First-principles data

CSi (P6₃/mmc) was studied in PET-OMat-S (machine-learned potential), where its energy relative to the P3m1 structure equals 786.2 meV/atom.